formula  symmetry  theory  net magnetization [μB per atom]
Sc$_6$Pt$_5$Ag  Immm  r²SCAN  0.00
LaSc$_3$Te$_6$  P2$_1$/m  HSE06  0.00